DFT results

Task: estimate the r²SCAN result for a (11-20) slab of ordered AlP0.5As0.5 (space group #166) (d_slab = 5.4 Å).
Answer: E_vac − EF 4.64 eV